First-principles data

With HSE06 hybrid DFT, we obtain for RbCaCl3 in P4/mbm a mean atomic volume of 30.8 Å^3/atom.
Calculations on the lead praseodymium scandium oxide PbPr2Sc2O7 in I4/mmm (at 6 GPa) with r²SCAN-L yield a magnetization M of 0.33 μB/atom.
With DFT-LDA, we obtain for m-Nb12O29 a near-Fermi-level density of states (DOS, window half-width ≈ 0.4 eV) of 0.171 states/eV per atom.
With LAK, we obtain for Al1 B2 In2 N5 in Cm a calculated Eg of 1.78 eV.
Calculations on the iridium gold fluoride IrAuF6 in R-3 with r2SCAN meta-GGA yield a magnetization M of 0.25 μB/atom.
With HSEsol, we obtain for CH8N4O4S in P-1 a calculated smallest valence-to-conduction band gap at the same k-point of 7.072 eV.
Calculations on the Ti-Co-Ir compound Ti6Co5Ir in Immm ([010] axis strained uniaxially by -2%) with PBEsol+DMFT yield a largest long-lived d-shell local moment in the paramagnetic state of 0.515 Bohr magnetons, a largest instantaneous d-electron local moment of 1.618 Bohr magnetons and a quasiparticle mass enhancement factor m*/mb of 1.635.
With BLYP, we obtain for the barium cadmium oxide Ba4CdO5 in I4/m a calculated Eg of 2.25 eV.